DFT results

The band of the symmetric Rh-N stretch of NH bonded to N and two Rh (mixed with the skeletal bend at NH bonded to N and two Rh; skeletal bend at Rh bonded to N and 9 Rh; one mode per cell) at the reacting site after the step N2H4 → NHNH2* + H* (N2H4 dissociates at a bond to H) on clean (111) surface of rhodium (1.0 nm² supercell) was studied in rev-vdW-DF2 (remark: such values missed their lab check in r2SCAN+rVV10; the product may have lower forms), where its harmonic frequency equals 490 1/cm.

The band of the rock of CH2 bonded to C and Ga (3 modes per cell) at the reacting site after the step O-H* + GaEt3 → O-GaEt2* + C2H6 on hydroxylated monoclinic HfO₂(1̄11) with terminal and bridging OH densities of 2.3 and 2.3 nm⁻² respectively (1.3 nm² supercell) was studied in rev-vdW-DF2 (remark: such values missed their lab check in r2SCAN+rVV10; the product may have lower forms), where its harmonic freq. (intensity-weighted avg.) equals 625 1/cm.

The band of the umbrella of CH3 bonded to N (mixed with the antisymmetric deformation of CH3 bonded to N; 2 modes per cell) at the reacting site before the step NMe2* → NMe* + CH3* (earlier: NMe2 is adsorbed alone) on bare Ru(0001) (1.0 nm² cell) was studied in DFT-PBEsol (remark: such values missed their lab check in r2SCAN+rVV10), where its harmonic freq. (intensity-weighted avg.) equals 1386 1/cm.

Within DFT (r2SCAN), the Cd_In–P_In complex in InP (indium phosphide) (charge -1, C1 symmetry, local vibrational mode: the 5th highest of 10, mostly of atoms other than the defect's P, in a phonon gap) (remark: its lab check passed, but had no case like this) is found to have a harmonic vibrational frequency of 273 1/cm.